Within BLYP, a LaIrGa3(100) slab in I4mm (8.6 Å thick) (remark: doubtful: it includes the strain energy of another functional's geometry) is found to have a surface energy of 0.72 J/m².

Phosphorus on the carbon site (P_C) in Ge3SiC in C2/m (1 in every 6 substituted) was studied in PBEsol, where its substitution energy equals -1.87 eV.

Within SevenNet-l3i5 (machine-learned potential), Hf5Zr3N8 in P2/m is found to have a shear modulus (Hill average) of 123.4 GPa, a Young's modulus (Hill average) of 318.6 GPa and a Poisson's ratio (Hill average) of 0.291.

Ba2Cu3O5 in Cmmm was studied in r2SCAN, where its density equals 6.054 g/cm³, its mean distance to the nearest neighbour equals 2.081 Å, its lattice constant a equals 3.983 Å, its lattice constant b equals 19.52 Å, its lattice constant c equals 3.848 Å and its mean distance from Ba to its 8 nearest neighbours equals 2.773 Å.

A neutral silicon-on-platinum antisite defect (Si_Pt) in CoPtSi in F-43m (supercell size: 24 atoms, reference: pure elements) was studied in MACE-MPA-0 (machine-learned potential), where its formation energy equals 1.38 eV.

Within r2SCAN, a fluorite-type platinum dialuminide(311) slab (3.6 Å thick) is found to have a work function of 4.29 eV.

A neutral aluminum interstitial (Al_i) in Sc2GaAlN4 in Pm (32-atom host supercell) was studied in r2SCAN+D3(BJ), where its computed widest gap near the Fermi level equals 1.837 eV and its computed gap between filled and empty levels equals 0.000 eV.

Within r2SCAN+SOC, Sr9In3O2 in P-3m1 is found to have a density of states within about 0.4 eV of the Fermi level of 0.767 states/eV per atom.

Within r2SCAN, molybdenum on the aluminum site (Mo_Al) in PdAl2 in Fm-3m (1 in every 32 substituted) (remark: doubtful) is found to have a substitution energy of 2.80 eV.

Within MACE-MPA-0 (machine-learned potential), antimony on the tin site (Sb_Sn) in YRh2Sn in P4/mmm (1 in every 8 substituted) is found to have a substitution energy of 0.18 eV.

Within GAM, the (100) surface of Ag2SnS2Te in Cmc21 (12.3 Å film) (remark: doubtful: it includes the strain energy of another functional's geometry) is found to have a surface energy of 0.16 J/m².

NiCu in C2/m was studied in PBEsol, where its formation energy equals 0.03 eV per atom.

Within PBEsol, a neutral Ca vacancy in CaLaCuTe3 in Cmcm (36-atom cell, from the pure elements) is found to have a formation energy of 4.22 eV.

Within r2SCAN, Mg substituting for Ti in TiWMn4 in F-43m (1 in 4) is found to have a substitution energy of 1.47 eV.

Within PBEsol, the neutral calcium vacancy (V_Ca) in CaPtPdGa2 in I-4m2 (25-atom host supercell) is found to have a density of states within about 0.4 eV of the Fermi level of 0.444 states/eV per atom.

Within HISS, a TiCo2NiSi2(100) slab in Pmn21 (3.6 Å thick) is found to have an ionization potential of 3.93 eV.